## electron-induced dipolar dissociation (DD) of an isolated NO molecule into N⁺ and O⁻
r²SCAN-D4//ωB97X-D3(BJ) results
remark: not checked against measurements
thermochemical reaction threshold ΔE(0 K): 19.77 eV

## the reaction Ir(EtCp)(cod)* → Ir(cyclo[CCH2CH2CHCHCH2CH2CH])(EtCp)* + H* on Si-terminated IrSi(011) (axes b < a < c), cod: 1,5-cyclooctadiene
rev-vdW-DF2 results
remark: this method missed its lab check; the barrier may be too low, as DFT didn't follow the whole path; the barrier may be far too high, as the path may not begin at the reactant's lowest pose
forward barrier Ea,fwd, referenced to the adsorbed reactant: 0.32 eV
apparent activation energy relative to the gas-phase reactant: -1.06 eV